First-principles data

Formula & Case & Theory & Remark & Net Bader charge on the adsorbate [e] & Work function change on adsorption [eV] & Highest harmonic wavenumber of the adsorbate [cm-1] \\
\hline
HCOO adsorbed on Rh(211) precovered with 1.7 (Cp) per nm² & 1.78 nm² cell & rev-vdW-DF2 & the search may have missed a lower arrangement of the layer & -0.58 & -0.02 & 2921 \\
NH-precovered Ru(0001) (9.8 NH per nm²) with adsorbed H₂ & simulation cell of 1.02 nm² in the surface plane & rev-vdW-DF2 & - & -0.01 & 0.04 & 4196 \\